Simulation summary

We ran DFT-r2SCAN on Mg2P4SiSn (I-4) (300 K) and found that its phonon frequency below which 50% of the heat is carried is 51 cm⁻¹ and its phonon frequency below which 90% of the heat is carried is 150 cm⁻¹. When Al3BrGe3Li4O12 (P-43n) is calculated with DFT-r2SCAN, the frequency of the strongest Raman-active phonon is 535 cm⁻¹, the percent area of the most intense Raman band is 54, the scattering efficiency of the most intense Raman band is 69 ×10⁻⁹ per cm per sr, the Raman efficiency (total) is 130 ×10⁻⁹ per cm per sr and the directionally averaged high-frequency permittivity is 2.56.